DFT results

Q: What does HSE06 give for the (100) surface of Pb4SnSe2Te3 (I4mm) (4.4 Å film)?
A: The theoretical lowest direct bandgap is 1.821 eV.

Q: What does HSE06 give for the In2PSb(100) surface (C2, no. 5) (4.4 Å film)?
A: The theoretical lowest direct bandgap is 2.123 eV.